{"compound": "Ba2SrIn2AsP3", "space_group": "#8", "method": "SOGGA", "energy of mixing from Ba2SrIn2As4 and Ba2SrIn2P4 in the C2/m structure [meV/atom]": 4.426}